First-principles data

Within r2SCAN meta-GGA, RbClF2 (space group R-3m) (remark: doubtful) is found to have a hole effective mass (harmonic mean over directions) of 3.910 m_0.
Within DFT (PBEsol), Ba3SrNb2O9 (space group P-3m1) (-1.2% biaxial strain in the (0001) plane) is found to have a computed minimum direct energy gap of 3.135 eV.